Calculated properties

According to SevenNet-l3i5 (machine-learned potential), Fe6GaSi (space group P-6m2) has an energy of formation of -0.23 eV per atom.
At the PBEsol level, MnFe2Ga (space group P4/mmm) shows an orbital moment of the most magnetic element of 0.014 μB.
According to r2SCAN, NiPbH6 (space group R-3m) has an energy of formation of 0.20 eV per atom.
At the r2SCAN level, Ta5Mn4Ni (space group P4/mmm, No. 123) (at a pressure of 8 GPa) shows a volume of 13.8 Å³ per atom.
At the PBEsol level, Rb2MnCl6 (space group Fm-3m, No. 225) (noncollinear tetrahedral spin configuration) shows a mean distance to the nearest neighbour of 2.528 Å.
According to PBEsol, Ag3AsS3Te (space group R3m, No. 160) has a volume of 32.1 Å³ per atom.
At the PBEsol level, Mo2Ag3Co3 (space group Amm2, No. 38) shows a density of 10.27 g/cm³, a mean distance to the nearest neighbour of 2.471 Å, a lattice constant a of 4.314 Å, a lattice constant b of 5.344 Å, a lattice constant c of 9.712 Å and a mean distance from the Ag site to its 12 nearest neighbours of 2.743 Å.
According to TASK, CsSbTe2 (space group R3m, No. 160) (+1.2% shear, axes [0001] and [11-20]) has a mean electron mass of 0.20 electron masses.